When tetragonal LaNi9Si2 (I4_1/amd) is calculated with PBE, the mean atomic volume is 12.6 Å³/atom.
We ran r2SCAN+D3(BJ) on orthorhombic Cu2SnGeO6 (Pmm2) (-1.5% biaxial strain parallel to (001)) and found that its lattice parameter along the a axis is 3.031 angstrom, its length of lattice vector b is 7.662 angstrom, its c is 5.016 angstrom, its density is 5.909 g/cm³, its mean NN distance is 1.876 angstrom and its minimum first-shell distance around Sn is 1.952 angstrom.
When V3Ga (P63/mmc) is calculated with r2SCAN, the formation enthalpy is -0.14 eV per atom.
We ran r2SCAN on hexagonal CrV3C2N2 (P-6m2) and found that its density is 6.014 g/cm³, its mean NN distance is 2.065 angstrom, its lattice parameter along the a axis is 2.802 angstrom, its c is 10.43 angstrom and its avg. NN distance at the V site (6 neighbors) is 2.087 angstrom.
When orthorhombic NbRh (Cmmm) is calculated with r2SCAN, the lattice parameter along the a axis is 6.458 angstrom, the length of lattice vector b is 6.813 angstrom, the c is 2.858 angstrom, the density is 10.34 g/cm³ and the mean NN distance is 2.738 angstrom.
When TiSnSSe3 (Cm) (+2% biaxial strain in the (100) plane) is calculated with HSE06+D3(BJ), the average DOS within approximately ±0.2 eV of the Fermi level is 0.086 states/eV per atom.
We ran r2SCAN on orthorhombic Zr3PbC (Cmcm) (+1.6% biaxial strain parallel to (010)) and found that its lattice parameter along the a axis is 3.510 angstrom, its length of lattice vector b is 12.05 angstrom, its c is 9.327 angstrom, its density is 8.299 g/cm³, its mean NN distance is 2.476 angstrom and its minimum first-shell distance around C is 2.311 angstrom.
When monoclinic Sr2RuFeO6 (C2/m) (uniaxial strain ∥ [100]: -1%) is calculated with PET-OMat-S (machine-learned potential), the strain energy per atom is 0.754 meV atom⁻¹ and the uniaxial stress (tension positive) is -1.989 GPa.